Calculated properties

With r2SCAN, we obtain for decohesion at a (110) layer of interstitial hydrogen atoms in cubic GaAs (space group F-43m) (hydrogen sheet of 8.8 atoms per nm², i.e. 2 per primitive 1×1 cell, uncharged cell, split between atomic planes separated by 2.00 Å, each half ending in gallium and arsenic) (remark: not checked against measurements; the guests' form in the crystal is probably only metastable) a segregation energy per H atom from the bulk to the relaxed fracture surface (negative for an embrittler) of -0.67 eV, a relative change in relaxed cleavage energy compared with the pristine crystal of -65.9 % and a relaxed work of separation W_sep (both surfaces combined) of 0.486 J m-2. Calculations on decohesion at a (111) layer of interstitial hydrogen atoms in cubic Si (space group Fd-3m) (7.8 H atoms/nm² (1 per primitive in-plane cell), charge-neutral supercell, cleaved between atomic layers 2.36 Å apart) with r2SCAN (remark: not checked against measurements; the guests' form in the crystal is probably only metastable) yield a segregation energy per H atom from the bulk to the relaxed fracture surface (negative for an embrittler) of -2.45 eV, a relative change in relaxed cleavage energy compared with the pristine crystal of -97.6 % and a relaxed work of separation W_sep (both surfaces combined) of 0.076 J m-2. Calculations on decohesion at a (0001) layer of interstitial hydrogen atoms in hexagonal Co (space group P63/mmc) (38.25 H atoms/nm² (2 per primitive in-plane cell), charge-neutral supercell, cleaved between atomic layers 1.98 Å apart) with RPBE on rescaled PBEsol geometries yield a segregation energy per H atom from the bulk to the relaxed fracture surface (negative for an embrittler) of -0.59 eV and a relative change in relaxed cleavage energy compared with the pristine crystal of -90.5 %. With r2SCAN+rVV10 on r2SCAN geometries, we obtain for decohesion at a (111) layer of interstitial hydrogen atoms in cubic Ge (space group Fd-3m) (7.16 H atoms/nm² (1 per primitive in-plane cell), charge-neutral supercell, cleaved between atomic layers 2.46 Å apart) (remark: not checked against measurements; the guests' form in the crystal is probably only metastable) a segregation energy per H atom from the bulk to the relaxed fracture surface (negative for an embrittler) of -2.03 eV, a relative change in relaxed cleavage energy compared with the pristine crystal of -86.4 % and a relaxed work of separation W_sep (both surfaces combined) of 0.368 J m-2. Calculations on decohesion at a (10-10) layer of interstitial hydrogen atoms in hexagonal Si3N4 (space group P63/m) (β-Si3N4 prototype, Γ_H = 9.06 nm⁻² or 2 per primitive cell of the fracture plane, cell charge q = 0, fracture through the 1.24 Å interlayer gap, two Si-terminated faces) with r2SCAN+rVV10 on r2SCAN geometries (remark: not checked against measurements; may depend on the slab's thickness) yield a segregation energy per H atom from the bulk to the relaxed fracture surface (negative for an embrittler) of -2.77 eV, a relative change in relaxed cleavage energy compared with the pristine crystal of -76.2 % and a relaxed work of separation W_sep (both surfaces combined) of 1.259 J m-2. With r2SCAN, we obtain for decohesion at a (10-10) layer of interstitial hydrogen atoms in hexagonal AlN (space group P63mc) (B4 structure, planar density of hydrogen atoms 12.95/nm², equivalent to 2 in each primitive cell of the plane, zero net cell charge, atomic layers 1.79 Å apart at the cleavage plane, each half ending in Al and N) (remark: not checked against measurements; may depend on the slab's thickness; the guests' form in the crystal is probably only metastable) a segregation energy per H atom from the bulk to the relaxed fracture surface (negative for an embrittler) of -2.22 eV, a relative change in relaxed cleavage energy compared with the pristine crystal of -95.3 % and a relaxed work of separation W_sep (both surfaces combined) of 0.229 J m-2. Calculations on decohesion at a (0001) layer of interstitial hydrogen atoms in hexagonal SiC (space group P63mc) (4H structure, 12.2 H/nm² = 1 H per 2D primitive cell, cell charge q = 0, cleaved across a 1.89 Å interlayer gap into one Si- and one C-terminated surface) with r2SCAN (remark: not checked against measurements; may depend on the slab's thickness; the guests by themselves already part the crystal) yield a segregation energy per H atom from the bulk to the relaxed fracture surface (negative for an embrittler) of -3.50 eV, a relative change in relaxed cleavage energy compared with the pristine crystal of -98.0 % and a relaxed work of separation W_sep (both surfaces combined) of 0.139 J m-2. Calculations on decohesion at a (110) layer of interstitial hydrogen atoms in cubic Mo (space group Im-3m) (H coverage 3.56 atoms nm⁻² or 1 per 4 primitive 1×1 cells, no net cell charge, cleavage through a 2.23 Å interlayer gap) with RPBE on rescaled r2SCAN geometries yield a segregation energy per H atom from the bulk to the relaxed fracture surface (negative for an embrittler) of -1.33 eV and a relative change in relaxed cleavage energy compared with the pristine crystal of -14.2 %.